Computed values

compound & space group & case & functional & remark & result \\
\hline
Co4Ni2Ru & Cm & (010) in-plane biaxial strain of +0.8% & DFT-PBEsol & - & lattice constant a 10.90 Å; lattice constant b 2.470 Å; lattice constant c 6.139 Å; density 9.836 g/cm³; mean distance to the nearest neighbour 2.442 Å; shortest distance from Ru to its first shell of neighbours 2.470 Å \\
ordered Cs0.5Rb0.5AgF3 & P4/mmm & P4/mmm-ordered, unlike-pair fraction 33% & DFT-r2SCAN & doubtful: the cells may differ in a second way, such as a distortion that only some of them made, so their differences needn't come from the stated change & density 5.407 g/cm³; mean distance to the nearest neighbour 2.363 Å \\
Ag4Fe3Pd3Pt2 & P2/m & - & DFT-PBEsol & not the ground state & density of states within about 0.4 eV of the Fermi level 0.873 states/eV per atom; spin polarisation near the Fermi level -65.44 %; largest spin moment on one atom 3.206 μB \\
AsIn2N & P-4m2 & - & SCAN & - & volume 21.2 Å³ per atom \\
rutile-type manganous fluoride & - & constrained to the FeF2 lattice & DFT-PBEsol & - & magnetic moment 0.00 μB per atom \\
Zr3CN2 & C2/m & - & DFT-PBE & - & density of states within about 0.4 eV of the Fermi level 0.294 states/eV per atom \\
ZrNF & F-43m & - & vdW-DF-C09 & - & shear modulus (Hill average) 71.30 GPa; Young's modulus (Hill average) 192.4 GPa; elastic constant C11 433.6 GPa; elastic constant C12 103.3 GPa; elastic constant C44 37.37 GPa \\
TiNiSi4 & P4/mmm & - & DFT-PBEsol & - & elastic constant C33 269.2 GPa; elastic constant C44 123.0 GPa; Drude plasma energy (mean over directions) 4.090 eV; Drude plasma energy (in the basal plane) 3.965 eV; Drude plasma energy (along c) 4.330 eV; resistivity times mean free path, ρλ (mean over directions) 15.63 10⁻¹⁶ Ω m² \\
LaMnSi3 & P63/mmc & - & DFT-PBE & - & magnetic moment 0.24 μB per atom \\
L12 Ag3Mg & Pm-3m & under biaxial strain of +1.5% in the (001) plane, other dimensions fixed & MACE-MPA-0 (machine-learned potential) & - & energy relative to the unstrained cell 3.530 meV/atom; mean in-plane stress, positive in tension 2.002 GPa \\
H6InMg2Tl & P4/mmm & (100) in-plane biaxial strain of +3.6% & DFT-PBEsol & - & calculated band gap 0.00 eV \\
InGe2NbO6 & P4/mmm & - & DFT-PBEsol & - & calculated band gap 0.68 eV \\